{"formula": "Sr2CrCl6", "sg": "P-1", "xc": "r2SCAN+rVV10", "largest atomic moment [μB]": 3.37, "magnetisation [T]": 0.00, "lead of parallel spins over the best other order [meV per magnetic atom]": -1.3}
{"formula": "LiPrPtSn", "sg": "F-43m", "xc": "r2SCAN meta-GGA", "volume [Å³/atom]": 22.3}
{"formula": "Mn₃AsS₂", "sg": "Cmcm", "xc": "r2SCAN meta-GGA", "volume [Å³/atom]": 17.3}
{"formula": "FeCrF6", "sg": "R-3", "case": "start: HSE06", "xc": "DFT (HSE06)", "band gap of the HSE06 run from which G0W0 starts [eV]": 3.89}
{"formula": "Rb₃IO₅", "sg": "Cmcm", "xc": "HSE06 hybrid DFT", "computed least direct gap [eV]": 4.00, "density [g/cm³]": 4.27, "energy above competing phases [meV/atom]": -49}
{"formula": "LiYTl", "sg": "P-62m", "xc": "r2SCAN meta-GGA", "formation energy [eV/atom]": -0.41}
{"formula": "Sr2MnVO6", "sg": "Fm-3m", "xc": "r2SCAN meta-GGA", "magnetic moment [μB/atom]": 0.20}
{"formula": "ZrOsSb", "sg": "F-43m", "xc": "r2SCAN meta-GGA", "formation energy [eV/atom]": -0.47}
{"formula": "PtI₂", "sg": "I4₁/a", "xc": "r2SCAN+rVV10", "formation energy [eV/atom]": -0.15, "experiment": "PtI2 (phase not stated): formation enthalpy -16.7 kJ/mol (298 K)"}
{"formula": "NaCaLuF₆", "sg": "P3", "xc": "r2SCAN0", "volume [Å³/atom]": 11.7}
{"formula": "Sr₂VO₄", "sg": "I4/mmm", "xc": "r2SCAN+U", "density [g/cm³]": 5.21, "energy above competing phases [meV/atom]": -12}
{"formula": "Fe₃Zn₂Ge", "sg": "P6/mmm", "xc": "r2SCAN meta-GGA", "density [g/cm³]": 6.90, "cohesive energy [eV/atom]": 3.38, "states at Fermi level [per eV per atom]": 0.437}